DFT results

PET-OMAD-S (machine-learned potential) predicts that orthorhombic ordered RuP0.5Sb0.5 in Pmn21 has an atomic volume of 15 Å3/atom.